{"formula": "Mn2Co2Al3In", "sg": "Fmmm", "xc": "PBE", "net magnetization [μ_B/atom]": 0.38}
{"formula": "monoclinic MnPtS4", "sg": "#10", "case": "two-dimensional structure, 1 monolayer", "xc": "PBE", "net magnetization [μ_B/atom]": 0.50}
{"formula": "tetragonal FeCo2Pd", "sg": "#99", "xc": "PBE", "net magnetization [μ_B/atom]": 1.63}
{"formula": "VSnSe3S", "case": "sheet", "xc": "PBE", "net magnetization [μ_B/atom]": 0.12}
{"formula": "Fe2Co", "sg": "Fmmm", "case": "(010) surface, 10.1 Å film", "xc": "PW91", "net magnetization [μ_B/atom]": 2.35}
{"formula": "hexagonal titanium(III) nitride (TiN)", "sg": "#187", "case": "(11-20) surface plane, thickness t = 7.2 Å", "xc": "PBEsol", "net magnetization [μ_B/atom]": 0.10}
{"formula": "MgFe2O3", "case": "(001) surface slab, thickness of about 13 Å, with substitution of the outermost Fe by Ni", "xc": "PBE+D2", "remark": "doubtful", "net magnetization [μ_B/atom]": 0.40}
{"formula": "Be2MnCo", "sg": "Fm-3m", "xc": "optB88-vdW", "net magnetization [μ_B/atom]": 0.73}
{"formula": "Heusler Ni2MnSn", "case": "(110) surface plane, thickness t = 4.2 Å", "xc": "PBEsol", "net magnetization [μ_B/atom]": 1.10}
{"formula": "Fe3MnPtNi", "sg": "P4mm", "case": "(110) surface, 3.6 Å film", "xc": "BLYP", "net magnetization [μ_B/atom]": 2.27}
{"formula": "cubic CsKMnH6", "sg": "#216", "case": "(110) surface plane, thickness t = 12.0 Å", "xc": "PBEsol", "net magnetization [μ_B/atom]": 0.33}
{"formula": "orthorhombic Fe2CoAu", "sg": "#47", "case": "(110) surface plane, thickness t = 8.7 Å", "xc": "LDA", "net magnetization [μ_B/atom]": 1.83}
{"formula": "tetragonal RhCo4", "sg": "#87", "case": "(110) surface plane, thickness t = 7.9 Å", "xc": "PBEsol", "net magnetization [μ_B/atom]": 1.54}
{"formula": "tetragonal diiron arsenide (Fe2As)", "sg": "#129", "case": "(100) surface plane, thickness t = 8.9 Å", "xc": "PBEsol", "net magnetization [μ_B/atom]": 1.29}
{"formula": "hexagonal HfFePb", "sg": "#189", "xc": "PBEsol", "net magnetization [μ_B/atom]": 0.42}
{"formula": "monoclinic Co2Cu", "sg": "#10", "case": "(001) surface plane, thickness t = 6.1 Å", "xc": "PBEsol", "net magnetization [μ_B/atom]": 1.15}
{"formula": "orthorhombic CoPd2Ni3", "sg": "#38", "case": "(010) surface plane, thickness t = 7.5 Å", "xc": "WC", "net magnetization [μ_B/atom]": 0.83}
{"formula": "orthorhombic Fe2PtPd", "sg": "#47", "case": "(110) surface plane, thickness t = 8.7 Å", "xc": "PBEsol", "net magnetization [μ_B/atom]": 1.67}
{"formula": "trigonal TiCr3Fe4S8", "sg": "#164", "xc": "RPBE", "remark": "not the ground state; doubtful", "net magnetization [μ_B/atom]": 1.25}
{"formula": "L12 Fe3Ga", "sg": "Pm-3m", "case": "(111) surface, 8.3 Å film", "xc": "WC", "net magnetization [μ_B/atom]": 1.72}
{"formula": "CoAl", "sg": "R-3m", "xc": "PBE", "net magnetization [μ_B/atom]": 0.34}
{"formula": "Rb2OsBr6", "sg": "Fm-3m", "xc": "r2SCAN", "net magnetization [μ_B/atom]": 0.22}
{"formula": "elemental iron (Fe)", "case": "(110) surface slab, thickness of about 14 Å, with substitution of the outermost Fe by Cu", "xc": "LDA", "net magnetization [μ_B/atom]": 1.52}
{"formula": "FeCoB2", "sg": "Pmn21", "case": "(100) surface, 9.0 Å film", "xc": "PBE", "net magnetization [μ_B/atom]": 0.28}
{"formula": "FeTeO4F", "sg": "C2/c", "xc": "r2SCAN", "remark": "not the ground state", "net magnetization [μ_B/atom]": 0.71}
{"formula": "CaGe", "case": "(001) film, about 8 Å thick, with Gd for the outermost Ca", "xc": "PBEsol+U", "net magnetization [μ_B/atom]": 1.82}
{"formula": "rhombohedral VCrF6", "sg": "#148", "xc": "HSE06", "net magnetization [μ_B/atom]": 0.62}
{"formula": "trigonal CrPtTe2", "sg": "#164", "case": "(11-20) surface plane, thickness t = 4.2 Å", "xc": "LDA", "net magnetization [μ_B/atom]": 0.57}
{"formula": "CuAl2-type iron hemiboride", "measured": "saturation moment per atom = 1.27 μB (0 K, absolute saturation)", "xc": "PBE", "net magnetization [μ_B/atom]": 1.23}
{"formula": "pyrochroite H2MnO2", "sg": "#164", "xc": "LDA", "remark": "not the ground state", "net magnetization [μ_B/atom]": 1.00}
{"formula": "CuRu3", "sg": "Pm-3m", "case": "(111) surface, 6.5 Å film", "xc": "r2SCAN", "net magnetization [μ_B/atom]": 0.44}
{"formula": "CoPdGe", "sg": "P4/nmm", "case": "(100) surface, 7.1 Å film", "xc": "PBEsol", "net magnetization [μ_B/atom]": 0.27}